Task: estimate the PET-OMat-S (machine-learned potential) result for Co$_{4}$Ir$_{4}$RhTa$_{3}$ (P2/m, #10).
Answer: isotropic shear modulus μ (Hill approximation) 159.1 GPa, Young's modulus E in the Hill approximation 398.6 GPa, VRH Poisson's ratio 0.253, isotropic aggregate V$_{P}$ 5.394 km s⁻¹, speed of sound (shear waves, polycrystal) 3.102 km s⁻¹ and Debye temperature Θ$_{D}$ from the average sound velocity 427.4 K

Task: estimate the r2SCAN+rVV10 result for Ge$_{2}$Ni$_{2}$Yb (I4/mmm, #139) (+3% uniaxial strain along [001], other dimensions held).
Answer: DOS within ~0.2 eV of E$_{F}$ 0.612 states/eV per atom, E$_{strain}$ 7.280 meV per atom and σ (uniaxial, tension positive) 4.757 GPa

Task: estimate the r2SCAN+D3(BJ) result for C6H6I2N2O (P-1).
Answer: CBM effective mass 2.66 m_0

Task: estimate the LDA result for B$_{2}$H$_{12}$N$_{2}$Si$_{2}$ (P2$_{1}$/c, #14).
Answer: directional harmonic mean hole mass ⟨1/m$_{h}$*⟩⁻¹ 2.439 m_0